{"compound": "lithium silver plutonium fluoride (LiAgPuF6)", "space_group": "P-31c, No. 163", "method": "r2SCAN+U", "site moments (Pu) [μB]": 3.52}
{"compound": "CeHgSbO", "space_group": "P4/nmm, No. 129", "method": "r2SCAN meta-GGA", "site moments (Ce) [μB]": 0.93}
{"compound": "RhPd12Pt3", "space_group": "P4/mmm", "method": "r2SCAN meta-GGA", "site moments (Rh) [μB]": 1.28}
{"compound": "copper indium chromium sulfide (CuInCr4S8)", "space_group": "R3m, No. 160", "method": "r2SCAN meta-GGA", "site moments (Cu) [μB]": -0.14, "site moments (In) [μB]": 0.04}
{"compound": "Rb2Np2ZrS6", "space_group": "C2/m", "method": "r2SCAN+rVV10", "site moments (Np) [μB]": 3.57, "site moments (Zr) [μB]": 0.11}
{"compound": "Ni-Pt-Al compound Ni2PtAl", "space_group": "I-4m2, No. 119", "method": "r2SCAN meta-GGA", "site moments (Pt) [μB]": 0.11}
{"compound": "VNi9Zn2", "space_group": "P4/mmm", "method": "r2SCAN meta-GGA", "site moments (V) [μB]": -0.22}
{"compound": "Ac3CmZr4O14", "space_group": "R-3m, No. 166", "method": "r2SCAN meta-GGA", "site moments (Cm) [μB]": 6.31}